Calculated properties

YIn5O9 (Cm)
functional: DFT-LDA
remark: doubtful: it includes the strain energy of another functional's geometry
mixing energy relative to Y2O3 and In2O3 in the C2/m structure: 0.041 meV per atom